Relaxed structures from a DFT study of these cases:
- an N vacancy with added H near the interface of Si3N4 on the polar faces of Al0.25Ga0.75N
- an N vacancy near the interface of Si3N4 on the polar faces of Al0.25Ga0.75N

They can include metastable forms and reference structures, such as a clean host or a free molecule. Learned potentials proposed many of the starting structures, and made any amorphous part.

A periodic cell (Al20Ga55H22N145Si50, charge +1, net moment 1 μB), relaxed in r2SCAN:
292
Lattice="11.4786 0 0 -0.4415 11.4701 0 -0.3003 -0.2072 23.7841" pbc="T T T"
H 7.279 10.304 0.022
N 10.192 1.194 0.476
N 0.037 6.626 0.542
N 9.17 4.403 0.682
N 6.985 1.973 0.786
N 3.826 2.709 0.834
N 0.745 3.517 0.838
N 6.085 5.022 0.769
N 2.119 8.893 0.844
N 10.556 9.674 0.824
N 4.299 11.073 0.776
N 8.298 7.364 0.922
N 5.239 8.037 0.912
N 1.629 0.409 0.95
N 3.094 5.801 0.954
N 7.465 10.414 1.008
Ga 8.738 2.49 1.234
Ga 10.134 7.851 1.331
Al 9.245 10.961 1.314
Ga 6.532 0.269 1.418
Ga 3.355 0.887 1.432
Al 0.399 1.674 1.351
Ga 5.682 3.182 1.391
Ga 10.948 4.868 1.398
Ga 7.83 5.565 1.444
Al 4.758 6.265 1.448
Ga 1.783 7.044 1.375
Al 0.832 10.181 1.414
Ga 2.572 4.091 1.453
Ga 6.982 8.625 1.544
Ga 3.896 9.325 1.494
N 8.785 2.505 3.249
N 9.222 10.925 3.239
N 0.351 1.749 3.27
N 10.96 4.841 3.314
N 10.093 7.834 3.297
N 0.85 10.067 3.329
N 6.523 0.194 3.371
N 3.485 0.944 3.381
N 5.654 3.311 3.353
N 2.568 4.049 3.404
N 7.818 5.538 3.373
N 4.817 6.324 3.375
N 1.724 7.106 3.378
N 3.89 9.311 3.424
N 6.943 8.603 3.457
Ga 1.677 0.438 3.911
Ga 10.093 1.232 3.935
Ga 6.991 2.003 3.918
Ga 9.199 4.274 3.94
Al 3.032 5.822 3.918
Ga 10.54 9.636 3.935
Ga 3.894 2.744 3.978
Ga 0.798 3.511 3.96
Al 6.076 5.046 3.964
Ga -0.043 6.605 3.995
Ga 8.326 7.333 3.975
Al 5.21 8.071 4.014
Al 2.13 8.849 3.996
Ga 7.45 10.424 3.968
Ga 4.338 11.135 4.028
N 1.684 0.449 5.891
N 10.093 1.214 5.893
N 6.981 1.944 5.895
N 3.882 2.74 5.923
N 0.766 3.538 5.92
N 9.249 4.285 5.897
N 6.089 5.029 5.853
N 2.985 5.839 5.851
N 8.324 7.343 5.925
N 5.19 8.122 5.904
N 2.158 8.845 5.903
N 10.526 9.629 5.901
N 7.418 10.438 5.933
N -0.048 6.558 5.959
N 4.363 11.12 5.985
Al 6.54 0.202 6.523
Ga 8.754 2.483 6.498
Ga 5.657 3.239 6.516
Ga 2.562 4.043 6.513
Al 10.977 4.795 6.518
Ga 7.859 5.529 6.462
Ga 4.761 6.31 6.508
Al 1.71 7.091 6.492
Ga 6.974 8.628 6.506
Al 3.887 9.359 6.522
Ga 0.826 10.137 6.547
Ga 9.208 10.907 6.54
Ga 3.445 0.953 6.552
Ga 0.38 1.731 6.55
Ga 10.09 7.86 6.555
N 6.536 0.2 8.433
N 8.751 2.483 8.444
N 10.986 4.792 8.421
N 7.801 5.494 8.408
N 1.707 7.097 8.388
N 3.92 9.32 8.417
N 3.417 0.99 8.519
N 0.415 1.697 8.528
N 5.615 3.258 8.476
N 2.605 4.003 8.48
N 4.815 6.308 8.474
N 10.043 7.891 8.545
N 6.952 8.602 8.49
N 0.836 10.183 8.528
N 9.213 10.909 8.498
Ga 9.202 4.282 9.002
Al 6.07 5.001 9.027
Ga -0.053 6.602 9.033
Ga 8.255 7.273 9.004
Al 5.21 8.078 9.026
Ga 10.089 1.232 9.102
Ga 6.973 1.988 9.078
Al 3.886 2.745 9.093
Ga 0.839 3.514 9.126
Ga 3.006 5.809 9.083
Ga 2.149 8.857 9.113
Ga 7.435 10.411 9.075
Ga 4.306 11.13 9.059
Al 1.717 0.453 9.165
Ga 10.554 9.702 9.203
N 9.193 4.322 10.928
N 6.068 4.96 10.92
N 5.232 8.085 10.919
N 10.071 1.317 11.045
N 3.888 2.765 10.995
N 2.955 5.851 11.034
N -0.035 6.683 10.961
N 7.452 10.433 11.042
N 4.272 11.052 11.003
N 1.708 0.487 11.092
N 7.037 1.984 11.053
N 0.809 3.518 11.127
H 8.649 8.005 11.133
N 2.191 8.817 11.084
N 10.624 9.857 11.23
Ga 10.963 4.889 11.521
Ga 7.795 5.559 11.503
Ga 6.464 0.185 11.589
Al 0.355 1.727 11.649
Al 8.783 2.582 11.566
Ga 5.646 3.201 11.637
Ga 4.772 6.263 11.556
Ga 6.938 8.687 11.592
Al 3.933 9.278 11.611
Ga 3.488 0.982 11.708
Al 1.681 7.085 11.682
Ga 10.258 8.047 11.689
Ga 2.597 4.063 11.784
Ga 9.148 11.067 11.784
Ga 1.005 10.175 11.887
H 0.225 1.51 13.223
H 3.762 1.13 13.289
N 6.104 -0.001 13.417
N 8.942 2.961 13.366
N 10.813 5.215 13.441
N 8.123 5.81 13.388
N 5.025 6.099 13.445
N 6.997 8.267 13.416
N 1.408 7.166 13.549
N 10.03 7.848 13.531
N 4.074 8.695 13.549
N 5.572 3.138 13.717
N 2.95 4.283 13.654
N 9.031 0.01 13.798
N 1.597 9.851 13.817
H 6.546 3.381 13.933
H -0.003 4.539 13.863
Si 9.166 4.584 13.892
Si 8.422 7.431 13.991
Si 5.49 7.607 14.038
H 4.287 9.625 13.95
Si -0.184 6.838 14.138
Si 4.554 4.65 14.212
H 0.442 2.656 14.291
Si 2.397 8.358 14.321
Si 5.589 1.336 14.44
H 9.334 10.995 14.36
Si 6.966 11.2 14.489
Si 8.836 1.743 14.558
N 0.545 3.402 14.991
N 7.257 1.398 15.13
Si 2.171 3.901 15.12
Si 0.898 10.617 15.11
N 1.521 0.819 15.372
N 10.669 10.658 15.524
N 9.195 4.353 15.563
N 3.372 2.741 15.7
N 5.695 7.661 15.741
N 8.464 7.845 15.699
N 4.657 0.461 15.763
N 10.089 1.853 15.759
N 6.598 10.178 15.778
N 4.712 4.837 15.939
N -0.377 6.79 15.874
Si 10.604 3.476 16.012
N 2.812 8.049 16.001
Si -0.107 0.82 16.136
Si 3.021 1.182 16.142
H 9.028 5.135 16.184
N 1.949 5.255 16.246
Si 7.042 8.59 16.297
Si 4.376 7.93 16.746
N 1.283 10.024 16.744
Si 4.54 3.346 16.838
Si 9.806 7.584 16.75
Si 5.271 10.865 16.777
H 6.428 2.07 16.926
Si 0.501 5.748 17.015
Si 3.445 5.395 17.053
Si -0.371 10.204 17.147
N 4.248 9.576 17.379
N 11.058 4.213 17.459
Si 2.509 9.168 17.453
N 5.697 2.366 17.578
H 6.809 6.045 17.689
N 2.594 1.355 17.787
N 10.295 8.919 17.785
N -0.152 0.321 17.855
N 9.395 6.434 17.938
N 4.061 6.703 17.946
N 6.852 0.121 18.027
N 3.493 4.005 18.05
N 7.085 8.766 18.005
H 2.04 0.617 18.196
N 0.603 6.747 18.444
H 8.733 2.138 18.517
Si 7.924 5.991 18.648
Si 7.371 10.361 18.736
Si 2.67 2.734 18.794
Si 10.054 3.884 18.907
Si 5.913 1.278 19.011
N 9.638 2.205 18.976
N 8.351 4.428 19.194
Si 10.564 6.51 19.227
N 2.107 8.849 19.185
Si 10.357 0.685 19.277
N 8.977 10.671 19.357
Si 10.108 9.295 19.494
Si 6.5 8.124 19.574
Si 4.274 6.278 19.676
N 4.977 -0.064 19.808
N 1.294 3.027 19.82
Si 1.604 7.268 19.797
N 10.927 4.974 19.929
N 3.811 2.302 19.978
N 5.422 4.903 20.018
N 2.564 5.86 20.125
N 7.497 6.861 20.1
N 4.891 7.924 20.122
N 6.399 2.477 20.231
N 9.897 7.77 20.169
N 6.639 9.753 20.172
Si 7.107 4.046 20.296
N 2.139 0.319 20.361
N -0.03 9.888 20.444
Si 1.716 10.064 20.432
Si 1.122 4.652 20.47
Si 4.892 3.37 20.613
Si 3.772 0.741 20.651
Si 4.779 9.736 20.657
Si 1.123 1.595 20.907
N 10.983 0.935 20.995
H -0.391 10.7 20.963
Si 8.693 7.373 21.324
N 0.702 7.368 21.416
H 0.16 8.232 21.374
N 3.135 9.876 21.527
Si 7.257 10.093 21.773
N 8.363 0.282 22.011
N 7.344 4.322 22.036
N 0.771 4.827 22.184
N 9.545 6.028 22.217
N 8.204 8.746 22.178
H 7.556 0.83 22.334
N 4.068 0.939 22.331
N 4.504 3.646 22.27
N 5.527 10.145 22.261
Si 9.802 1.254 22.371
N 1.663 2.293 22.395
N 10.103 3.034 22.379
H 5.466 6.142 22.398
Si -0.165 6.241 22.502
Si 8.954 4.403 22.689
Si 5.76 4.751 22.798
Si 4.045 10.824 22.809
Si 3.418 2.41 22.896
Si 0.365 3.347 22.897
H 1.893 8.666 23.606
H 10.203 9.443 23.583
H 7.941 7.315 23.695
H 4.971 7.89 23.675

A periodic cell (Al20Ga55H22N145Si50, charge +2), relaxed in r2SCAN:
292
Lattice="11.4786 0 0 -0.4415 11.4701 0 -0.3003 -0.2072 23.7841" pbc="T T T"
H 7.267 10.316 0.024
N 10.193 1.206 0.476
N 0.041 6.636 0.542
N 9.172 4.413 0.684
N 6.988 1.988 0.795
N 3.833 2.721 0.837
N 0.748 3.528 0.842
N 6.088 5.032 0.771
N 2.124 8.903 0.844
N 10.559 9.685 0.82
N 4.303 11.085 0.779
N 8.3 7.374 0.924
N 5.242 8.046 0.918
N 1.635 0.422 0.95
N 3.101 5.811 0.965
N 7.464 10.426 1.009
Ga 8.74 2.505 1.242
Ga 10.136 7.863 1.327
Al 9.245 10.972 1.31
Ga 6.535 0.283 1.423
Ga 3.359 0.899 1.435
Al 0.401 1.684 1.35
Ga 5.686 3.197 1.402
Ga 10.948 4.878 1.401
Ga 7.832 5.576 1.449
Ga 1.788 7.054 1.375
Al 0.836 10.192 1.409
Ga 2.577 4.1 1.457
Al 4.765 6.274 1.458
Ga 6.984 8.636 1.547
Ga 3.901 9.335 1.496
N 9.222 10.941 3.235
N 0.352 1.76 3.269
N 8.786 2.525 3.262
N 10.957 4.852 3.32
N 10.095 7.848 3.294
N 0.854 10.08 3.325
N 6.525 0.211 3.377
N 3.489 0.961 3.386
N 5.66 3.332 3.368
N 2.573 4.059 3.411
N 7.821 5.554 3.378
N 4.825 6.333 3.388
N 1.729 7.117 3.38
N 3.895 9.324 3.426
N 6.945 8.617 3.461
Ga 1.679 0.451 3.903
Ga 10.093 1.247 3.93
Ga 6.992 2.02 3.924
Al 3.038 5.834 3.915
Ga 10.541 9.652 3.924
Ga 3.903 2.758 3.984
Ga 0.799 3.521 3.952
Ga 9.194 4.296 3.957
Al 6.089 5.064 3.986
Ga -0.042 6.618 3.986
Ga 8.328 7.347 3.975
Al 5.214 8.083 4.019
Al 2.132 8.862 3.988
Ga 7.451 10.438 3.965
Ga 4.34 11.148 4.026
N 1.688 0.466 5.887
N 10.092 1.232 5.89
N 6.979 1.965 5.908
N 3.899 2.756 5.937
N 0.768 3.546 5.914
N 9.239 4.314 5.927
N 6.115 5.054 5.89
N 2.993 5.849 5.857
N 8.328 7.366 5.924
N 5.191 8.131 5.913
N 2.158 8.86 5.896
N 10.528 9.65 5.889
N 7.416 10.457 5.929
N -0.046 6.571 5.95
N 4.363 11.134 5.985
Al 6.539 0.218 6.517
Ga 3.447 0.967 6.546
Ga 0.38 1.74 6.539
Ga 8.754 2.498 6.492
Ga 5.669 3.268 6.538
Ga 2.562 4.049 6.497
Al 10.984 4.808 6.503
Ga 7.874 5.584 6.529
Ga 4.767 6.32 6.516
Al 1.708 7.106 6.47
Ga 10.092 7.879 6.539
Ga 6.98 8.645 6.504
Al 3.885 9.374 6.509
Ga 0.826 10.152 6.53
Ga 9.207 10.922 6.525
N 6.528 0.222 8.431
N 8.752 2.5 8.445
N 11.002 4.793 8.406
N 1.703 7.109 8.369
N 3.91 9.336 8.408
N 3.417 1.005 8.521
N 0.412 1.698 8.524
N 5.636 3.305 8.523
N 2.602 4 8.47
N 7.842 5.595 8.519
N 4.814 6.31 8.505
N 10.074 7.918 8.512
N 6.944 8.629 8.474
N 0.839 10.197 8.516
N 9.207 10.921 8.485
Ga 9.218 4.299 8.963
Ga 2.977 5.807 9.029
Ga -0.056 6.606 8.998
Al 5.205 8.099 8.993
Ga 4.302 11.142 9.044
Ga 10.086 1.235 9.09
Ga 6.978 1.998 9.075
Al 3.889 2.757 9.082
Ga 0.839 3.507 9.107
Al 6.119 5.05 9.079
Ga 2.142 8.867 9.09
Ga 7.426 10.431 9.059
Al 1.714 0.455 9.155
Ga 8.305 7.399 9.153
Ga 10.557 9.712 9.17
N 9.286 4.23 10.9
N -0.083 6.653 10.934
N 5.213 8.08 10.894
N 10.062 1.283 11.043
N 3.865 2.749 10.993
N 6.018 5.002 10.998
N 2.833 5.826 11.001
N 7.435 10.395 11.035
N 4.258 11.049 10.995
N 1.68 0.446 11.095
N 7.029 1.964 11.062
N 0.81 3.477 11.122
H 8.62 4.957 11.145
N 2.176 8.806 11.069
N 10.553 9.766 11.202
Ga 4.576 6.321 11.423
Ga 7.085 8.531 11.404
Ga 11.012 4.861 11.523
Ga 6.46 0.135 11.586
Al 0.34 1.693 11.649
Al 8.775 2.529 11.577
Ga 5.62 3.15 11.612
Ga 10.073 7.936 11.562
Al 3.927 9.28 11.58
Ga 3.463 0.95 11.699
Al 1.605 7.102 11.656
Ga 2.572 4.03 11.776
Ga 9.127 11.026 11.757
Ga 0.947 10.121 11.871
Ga 6.832 5.749 12.497
H 0.213 1.505 13.226
H 3.782 1.131 13.284
N 6.992 8.08 13.303
N 6.089 -0.028 13.416
N 8.94 2.933 13.371
N 10.825 5.186 13.447
N 5.1 6.059 13.388
N 1.391 7.152 13.53
N 10.001 7.809 13.45
N 4.054 8.668 13.531
N 2.935 4.309 13.647
N 5.564 3.133 13.705
N 8.177 5.765 13.658
N 9.022 -0.01 13.804
N 1.582 9.831 13.806
H 0.024 4.527 13.878
H 4.259 9.602 13.932
H 6.54 3.33 13.957
Si 9.235 4.507 13.957
Si 5.463 7.645 14.035
Si -0.199 6.832 14.113
Si 8.455 7.447 14.052
Si 4.526 4.593 14.219
H 0.456 2.625 14.305
Si 2.367 8.343 14.318
Si 5.557 1.303 14.431
H 9.324 10.97 14.359
Si 6.956 11.208 14.488
Si 8.837 1.719 14.573
N 0.554 3.378 15
N 7.24 1.398 15.115
Si 2.165 3.903 15.127
Si 0.903 10.6 15.108
N 1.523 0.804 15.362
N 10.679 10.627 15.53
N 9.233 4.276 15.618
N 3.379 2.742 15.681
N 5.702 7.665 15.722
N 8.484 7.932 15.709
N 4.642 0.451 15.761
N 10.101 1.817 15.761
N 6.58 10.173 15.762
N 4.707 4.845 15.922
N -0.394 6.798 15.853
N 2.817 8.038 15.985
Si -0.101 0.787 16.136
Si 3.013 1.183 16.138
Si 10.642 3.426 16.061
H 9.062 5.08 16.209
N 1.945 5.263 16.233
Si 7.039 8.61 16.314
Si 4.375 7.926 16.739
N 1.299 10.017 16.741
Si 4.54 3.347 16.836
Si 9.816 7.605 16.765
Si 5.263 10.865 16.781
H 6.431 2.073 16.919
Si 0.496 5.753 17.011
Si 3.436 5.401 17.051
Si -0.35 10.194 17.16
N 4.25 9.566 17.371
N -0.383 4.208 17.479
Si 2.514 9.162 17.465
N 5.696 2.367 17.567
H 6.819 6.044 17.684
N 2.582 1.371 17.776
N 10.311 8.92 17.804
N -0.136 0.313 17.858
N 9.399 6.437 17.929
N 4.068 6.703 17.937
N 6.845 0.12 18.018
N 3.489 4.008 18.035
N 7.079 8.771 18.01
H 2.033 0.632 18.191
N 0.606 6.756 18.432
H 8.724 2.15 18.564
Si 7.93 5.992 18.649
Si 7.369 10.369 18.743
Si 2.671 2.74 18.796
Si 10.068 3.889 18.921
Si 5.904 1.284 19.011
N 9.656 2.209 18.965
N 8.363 4.431 19.197
Si 10.569 6.517 19.227
N 2.107 8.853 19.188
Si 10.367 0.687 19.28
N 8.978 10.677 19.355
Si 10.109 9.302 19.51
Si 6.501 8.128 19.584
Si 4.28 6.28 19.679
N 4.976 -0.065 19.803
N 1.305 3.034 19.828
Si 1.605 7.272 19.798
N 10.936 4.987 19.933
N 3.832 2.3 19.956
N 5.426 4.905 20.008
N 2.568 5.865 20.116
N 7.5 6.863 20.098
N 4.891 7.927 20.12
N 6.409 2.481 20.224
N 9.896 7.773 20.169
N 6.641 9.758 20.176
Si 7.116 4.05 20.299
N 2.142 0.328 20.355
Si 1.718 10.072 20.439
Si 1.131 4.659 20.477
N -0.027 9.894 20.457
Si 3.775 0.744 20.65
Si 4.9 3.373 20.612
Si 4.779 9.741 20.663
Si 1.127 1.6 20.914
N 10.988 0.939 20.997
H -0.386 10.708 20.975
Si 8.695 7.374 21.329
N 0.706 7.371 21.409
H 0.168 8.237 21.373
N 3.136 9.885 21.529
Si 7.26 10.099 21.779
N 8.366 0.288 22.012
N 7.346 4.328 22.036
N 0.779 4.835 22.187
N 9.548 6.033 22.217
N 8.206 8.75 22.176
H 7.56 0.836 22.338
N 4.072 0.949 22.327
N 4.506 3.652 22.264
N 5.528 10.152 22.262
Si 9.804 1.262 22.378
N 1.667 2.3 22.399
N 10.108 3.042 22.378
H 5.466 6.145 22.393
Si -0.162 6.246 22.505
Si 8.956 4.409 22.693
Si 5.761 4.757 22.801
Si 4.048 10.834 22.814
Si 3.423 2.418 22.901
Si 0.37 3.355 22.901
H 1.901 8.675 23.607
H 10.207 9.456 23.58
H 7.937 7.324 23.697
H 4.973 7.894 23.681

A periodic cell (Al20Ga55H22N145Si50), relaxed in r2SCAN:
292
Lattice="11.4786 0 0 -0.4415 11.4701 0 -0.3003 -0.2072 23.7841" pbc="T T T"
H 7.276 10.305 0.018
N 10.195 1.192 0.473
N 0.039 6.624 0.54
N 9.172 4.401 0.679
N 6.987 1.97 0.778
N 3.827 2.707 0.833
N 0.747 3.514 0.836
N 6.086 5.019 0.767
N 2.121 8.89 0.84
N 10.559 9.671 0.82
N 4.3 11.071 0.775
N 1.631 0.406 0.944
N 3.096 5.798 0.942
N 8.3 7.362 0.918
N 5.24 8.035 0.907
N 7.466 10.413 1.004
Ga 8.739 2.487 1.234
Ga 10.136 7.848 1.33
Al 9.247 10.959 1.312
Ga 6.533 0.267 1.419
Ga 3.355 0.885 1.434
Al 0.402 1.671 1.352
Ga 5.684 3.178 1.39
Ga 10.95 4.865 1.396
Ga 7.831 5.562 1.443
Al 4.758 6.262 1.446
Ga 1.787 7.041 1.376
Al 0.835 10.178 1.413
Ga 2.575 4.09 1.454
Ga 6.983 8.623 1.541
Ga 3.897 9.322 1.494
N 8.787 2.499 3.243
N 9.225 10.923 3.233
N 0.355 1.745 3.268
N 5.655 3.306 3.348
N 10.963 4.838 3.308
N 10.097 7.831 3.292
N 0.855 10.064 3.325
N 6.524 0.191 3.368
N 3.486 0.941 3.381
N 2.571 4.048 3.402
N 7.819 5.533 3.367
N 4.817 6.321 3.368
N 1.729 7.103 3.374
N 6.944 8.601 3.45
N 3.892 9.308 3.42
Ga 1.679 0.433 3.919
Ga 10.095 1.229 3.938
Ga 6.993 2 3.921
Ga 9.202 4.269 3.937
Al 3.035 5.82 3.927
Ga 10.543 9.634 3.935
Ga 3.895 2.741 3.982
Ga 0.801 3.509 3.964
Al 6.075 5.042 3.962
Ga -0.039 6.6 3.994
Ga 8.327 7.33 3.973
Al 5.212 8.067 4.014
Al 2.133 8.846 4.001
Ga 7.453 10.422 3.969
Ga 4.339 11.131 4.032
N 6.084 5.023 5.843
N 1.685 0.444 5.892
N 10.096 1.21 5.89
N 6.982 1.941 5.891
N 3.882 2.735 5.923
N 0.769 3.536 5.919
N 9.255 4.276 5.884
N 2.99 5.838 5.854
N -0.042 6.552 5.949
N 8.326 7.337 5.913
N 5.192 8.117 5.897
N 2.163 8.841 5.904
N 10.53 9.628 5.892
N 7.421 10.438 5.925
N 4.365 11.113 5.984
Al 6.543 0.198 6.528
Ga 8.756 2.479 6.502
Ga 5.657 3.236 6.522
Ga 2.564 4.042 6.523
Al 10.977 4.792 6.522
Ga 7.859 5.517 6.453
Ga 4.767 6.309 6.522
Al 1.711 7.087 6.502
Ga 10.096 7.855 6.546
Ga 6.976 8.628 6.505
Al 3.893 9.351 6.534
Ga 9.212 10.902 6.548
Ga 3.447 0.947 6.56
Ga 0.383 1.728 6.557
Ga 0.827 10.131 6.559
N 6.536 0.199 8.428
N 8.749 2.479 8.443
N 10.98 4.791 8.419
N 7.8 5.485 8.373
N 1.705 7.095 8.393
N 3.935 9.31 8.426
N 3.417 0.983 8.519
N 0.419 1.699 8.527
N 5.612 3.252 8.476
N 2.605 4.005 8.484
N 4.823 6.308 8.482
N 10.052 7.889 8.515
N 6.963 8.608 8.47
N 0.839 10.176 8.531
N 9.22 10.907 8.496
Ga 9.191 4.284 9.005
Al 6.075 4.993 9.037
Ga 8.268 7.283 8.962
Ga 10.091 1.231 9.106
Ga 6.971 1.982 9.09
Al 3.88 2.74 9.099
Ga 0.834 3.52 9.135
Ga 3.008 5.815 9.097
Ga -0.061 6.606 9.058
Al 5.242 8.077 9.062
Ga 2.16 8.854 9.126
Ga 7.439 10.415 9.095
Ga 4.311 11.124 9.069
Al 1.715 0.447 9.174
Ga 10.553 9.692 9.23
H 7.774 6.669 10.504
N 9.183 4.299 10.932
N 6.022 4.914 10.934
N 5.34 8.088 10.942
N 10.084 1.335 11.044
N 3.859 2.749 10.997
N 2.945 5.871 11.042
N -0.101 6.719 10.971
N 7.45 10.503 11.039
N 4.272 11.048 11.007
N 1.7 0.482 11.095
N 7.027 1.99 11.062
N 0.801 3.535 11.13
N 2.22 8.817 11.088
N 10.627 9.86 11.237
Ga 10.945 4.92 11.516
Ga 6.462 0.178 11.596
Al 0.362 1.737 11.649
Al 8.782 2.571 11.573
Ga 5.611 3.175 11.64
Ga 7.747 5.435 11.569
Ga 4.784 6.289 11.554
Ga 9.919 8.081 11.632
Ga 7.258 8.64 11.576
Al 3.997 9.253 11.604
Ga 3.475 0.962 11.714
Al 1.63 7.106 11.674
Ga 2.591 4.08 11.781
Ga 9.16 11.078 11.757
Ga 0.988 10.145 11.881
H 0.231 1.534 13.226
H 3.751 1.124 13.292
N 6.092 0.002 13.427
N 8.937 2.959 13.377
N 10.804 5.221 13.445
N 8.111 5.8 13.406
N 5.033 6.105 13.449
N 10.019 7.862 13.537
N 6.998 8.293 13.455
N 1.406 7.165 13.55
N 4.074 8.693 13.553
N 5.564 3.132 13.726
N 2.954 4.285 13.656
N 9.025 0.018 13.803
N 1.598 9.848 13.823
H 6.542 3.372 13.925
H -0.002 4.555 13.857
Si 9.167 4.584 13.905
H 4.283 9.629 13.941
Si 8.418 7.441 13.995
Si 5.502 7.622 14.03
Si -0.199 6.863 14.116
Si 4.557 4.66 14.209
H 0.439 2.664 14.286
Si 2.397 8.354 14.313
Si 5.591 1.336 14.447
H 9.326 10.992 14.352
Si 6.961 11.19 14.486
Si 8.831 1.736 14.564
N 0.548 3.402 14.996
N 7.253 1.393 15.141
Si 2.172 3.903 15.118
Si 0.897 10.612 15.11
N 1.52 0.815 15.377
N 10.668 10.656 15.53
N 9.197 4.351 15.576
N 3.368 2.74 15.707
N 5.689 7.658 15.747
N 8.46 7.833 15.718
N 4.654 0.462 15.774
N 10.088 1.853 15.766
N 6.597 10.179 15.789
N 4.712 4.836 15.942
N -0.375 6.792 15.872
Si 10.608 3.475 16.014
N 2.81 8.05 16.005
Si -0.108 0.818 16.134
Si 3.019 1.18 16.144
H 9.042 5.141 16.189
N 1.952 5.254 16.25
Si 7.037 8.584 16.293
Si 9.809 7.581 16.748
Si 4.373 7.93 16.744
Si 4.54 3.345 16.837
N 1.282 10.028 16.752
Si 5.27 10.863 16.778
H 6.424 2.065 16.923
Si 0.502 5.753 17.006
Si 3.447 5.395 17.053
Si -0.37 10.204 17.149
Si 2.509 9.167 17.449
N 4.247 9.575 17.387
N 11.063 4.212 17.462
N 5.699 2.367 17.581
H 6.811 6.046 17.691
N 2.592 1.353 17.792
N 10.298 8.918 17.791
N -0.153 0.321 17.859
N 9.4 6.434 17.944
N 6.855 0.121 18.032
N 4.059 6.702 17.951
N 7.082 8.765 18.007
N 3.496 4.005 18.055
H 2.033 0.617 18.196
N 0.606 6.744 18.446
H 8.745 2.137 18.496
Si 7.928 5.992 18.647
Si 7.371 10.358 18.735
Si 2.67 2.734 18.793
Si 10.058 3.885 18.905
Si 5.918 1.277 19.009
N 9.636 2.205 18.982
N 8.352 4.427 19.195
Si 10.568 6.509 19.227
N 2.108 8.847 19.188
Si 10.357 0.684 19.276
N 8.977 10.669 19.362
Si 10.11 9.294 19.495
Si 6.5 8.123 19.571
Si 4.273 6.278 19.674
N 4.978 -0.062 19.811
N 1.293 3.026 19.821
Si 1.606 7.267 19.795
N 10.927 4.973 19.933
N 3.804 2.305 19.985
N 5.423 4.903 20.022
N 2.565 5.858 20.131
N 7.498 6.861 20.102
N 4.893 7.922 20.126
N 6.397 2.477 20.232
N 9.901 7.769 20.173
N 6.638 9.752 20.173
Si 7.107 4.046 20.294
N 2.14 0.317 20.364
Si 1.717 10.062 20.432
Si 1.122 4.652 20.469
N -0.028 9.886 20.45
Si 4.892 3.37 20.613
Si 3.772 0.742 20.651
Si 4.78 9.735 20.656
Si 1.124 1.594 20.906
N 10.984 0.933 20.996
H -0.389 10.699 20.966
Si 8.694 7.372 21.323
N 0.705 7.367 21.419
H 0.163 8.23 21.377
N 3.136 9.874 21.529
Si 7.259 10.091 21.772
N 8.364 0.281 22.013
N 7.346 4.32 22.035
N 0.772 4.825 22.184
N 9.545 6.027 22.217
N 8.206 8.745 22.178
H 7.56 0.826 22.347
N 4.069 0.938 22.331
N 4.505 3.645 22.27
N 5.529 10.145 22.262
Si 9.804 1.252 22.371
N 1.664 2.292 22.394
N 10.105 3.032 22.378
H 5.47 6.14 22.397
Si -0.163 6.239 22.502
Si 8.955 4.402 22.688
Si 5.762 4.748 22.797
Si 4.046 10.823 22.809
Si 3.419 2.409 22.896
Si 0.367 3.346 22.896
H 1.895 8.662 23.603
H 10.206 9.441 23.579
H 7.943 7.313 23.691
H 4.97 7.888 23.67
